Compound	Space group	System	Method	Remark	Defect formation energy [eV]
Y3RhPd2In2Sn	Cm	neutral rhodium antisite on the palladium site (Rh_Pd), 27-site supercell, all Δμ = 0 relative to the elemental phases	GGA-PBEsol	-	0.25
Cu5AlP	P4/mmm	neutral aluminum vacancy (V_Al), 28-site supercell, all Δμ = 0 relative to the elemental phases	GGA-PBEsol	-	2.13
Pd5AuIn6	P2/m	neutral interstitial carbon atom (C_i), 24-site supercell, all Δμ = 0 relative to the elemental phases	r2SCAN meta-GGA	-	3.98
Nb3VRu4	P4/mmm	neutral niobium vacancy (Vac_Nb) (14-fold site), 32-site supercell, all Δμ = 0 relative to the elemental phases	GGA-PBEsol	-	2.06
YScSe2	R3m	neutral yttrium vacancy (V_Y), 28-site supercell, all Δμ = 0 relative to the elemental phases	PET-MAD-S 1.6 (machine-learned potential)	-	1.44
SnHfGe2O7	C2	neutral Ge vacancy, 33-atom cell, from the pure elements	r2SCAN+D3(BJ)	-	2.70
Zr2MoSi6	C222	neutral Zr vacancy, 36-atom cell, from the pure elements	HSE06 hybrid DFT	doubtful: it includes the strain energy of another functional's geometry	4.58
CaZn	Cmcm	neutral interstitial helium atom (He_i), 24-site supercell, μ_Zn at the Zn-rich limit	r2SCAN meta-GGA	-	1.00